{"compound": "cadmium telluride", "method": "r²SCAN", "bulk modulus [GPa]": 40, "lab value": "bulk modulus = 42.4 GPa (cubic, 298 K)"}
{"compound": "KLiMnAs2O6", "space_group": "P21", "method": "r²SCAN+U", "largest atomic moment [μB]": 4.06, "magnetisation [T]": 0.00, "lead of parallel spins over the best other order [meV per magnetic atom]": -3}
{"compound": "Cu2Sb-type manganese aluminum germanide", "system": "elements: metals", "method": "r²SCAN", "energy of the cheapest swap of two unlike atoms [eV]": 0.58}
{"compound": "BiCu₂SbS₄", "space_group": "P2₁/m", "method": "r²SCAN+D4", "shear modulus [GPa]": 28, "Young's modulus [GPa]": 73}
{"compound": "MgCoFeO₄", "space_group": "Imma", "method": "r²SCAN", "volume [Å³ per atom]": 9.8}
{"compound": "Pb15RhS32", "space_group": "P1", "method": "HSE", "calculated band gap [eV]": 0.17}
{"compound": "Na₂Ra₃HgAs₂S₂", "space_group": "P-3m1", "method": "r²SCANh", "calculated band gap [eV]": 1.75}
{"compound": "(001) NiIrGe₂ surface", "space_group": "Pmn2₁", "system": "no spin", "method": "r²SCAN", "surface energy [J/m²]": 1.71}